DFT results

DFT (r2SCAN) predicts that BaSi2B2O8 in Pnma has an electron density-of-states effective mass of 0.53 m0, an effective density of states at the conduction band edge at 300 K of 9.7e+18 cm^-3, an E_CB2 − E_CB1 of 0.91 eV, a hole effective mass of 11 m0, a mh* (DOS) of 13 m0 and an effective DOS Nv (T = 300 K) of 1.2e+21 cm^-3.
DFT (r2SCAN) predicts that Zr5Ti7O24 in P2 has an electron density-of-states effective mass of 8.7 m0, an effective density of states at the conduction band edge at 300 K of 6.4e+20 cm^-3, an E_CB2 − E_CB1 of 0.00 eV, a hole effective mass of 2.1 m0, a mh* (DOS) of 2.0 m0 and an effective DOS Nv (T = 300 K) of 6.9e+19 cm^-3.